Simulation summary

Na2HgPb [Cmcm]; r²SCAN+rVV10; incompressibility: 21 GPa
Ti5Ni2Zn4 [I4/mmm]; r²SCAN; E_f: -0.26 eV/atom